Computed values

RPBE//rev-vdW-DF2 gives the reaction Ru(C2H5)F4* → Ru(C2H4)F4* + H* on Ru(0001) (remark: this method puts whole depositions too far uphill) a reaction energy E_rxn, non-interacting separate adsorbates of -0.33 eV.